{"compound": "ordered Hf0.25Zr0.75O2", "space_group": "Pmm2, No. 25", "system": "F-on-O substitution (F_O) (site 6 of 6), sublattice concentration 1/16", "method": "SevenNet-l3i5 (machine-learned potential)", "substitution energy E_sub [eV]": 0.4}
{"compound": "ordered Si0.5Ge0.5", "space_group": "Cm, No. 8", "system": "neutral vacant Ge site (Va_Ge) (site 5 of 6), 36-site supercell, μ_Ge at the Ge-rich limit", "method": "WC", "remark": "doubtful: it includes the strain energy of another functional's geometry", "defect formation energy [eV]": 3.0}
{"compound": "Al5In3P6As2", "space_group": "C2, No. 5", "method": "PET-MAD-S 1.6+D3(BJ) (machine-learned potential)", "formation energy [eV atom⁻¹]": -0.5}
{"compound": "Cs2GeCl6 (cesium hexachlorogermanate)", "space_group": "Fm-3m, No. 225", "system": "(111) slab, 17.1 Å slab", "method": "HSE06@PBE", "VBM depth below vacuum [eV]": 7.5}
{"compound": "(11-20)-oriented InGaPSb surface", "space_group": "P3m1, No. 156", "system": "4.2 Å slab", "method": "GGA-PBE", "VBM depth below vacuum [eV]": 5.2}
{"compound": "Cu2NiSn", "space_group": "Ama2, No. 40", "method": "MACE-MPA-0 (machine-learned potential)", "lowest ω_opt(Γ) (< 0 if imaginary) [cm^-1]": 77.44}
{"compound": "GeTe (germanium telluride)", "system": "two-dimensional (2D) nanosheet", "method": "GGA-PBE", "VBM depth below vacuum [eV]": 4.0}
{"compound": "In4Ga2P3As3", "space_group": "Cm, No. 8", "system": "neutral vacant As site (Va_As) (next to 3 Ga and 1 In), pure-element reservoirs, 36-atom supercell", "method": "PET-OMat-S (machine-learned potential)", "defect formation energy [eV]": 2.4}
{"compound": "MgCl2", "space_group": "Pmma", "system": "sheet, 2 layers", "method": "rev-vdW-DF2", "me* [m0]": 0.37}
{"compound": "TaMoS4", "space_group": "Pmmn", "method": "PBE+D3(BJ)", "formation energy [eV atom⁻¹]": -1.1}
{"compound": "BaSr4Al9", "space_group": "R-3m, No. 166", "method": "PET-MAD-S 1.6 (machine-learned potential)", "formation energy [eV atom⁻¹]": -0.3}
{"compound": "Ga4TeSe2S", "space_group": "P3m1, No. 156", "system": "neutral vacant Ga site (Va_Ga) (site 3 of 4), pure-element reservoirs, 32-atom supercell", "method": "PET-OMat-S+D3(BJ) (machine-learned potential)", "defect formation energy [eV]": 1.2}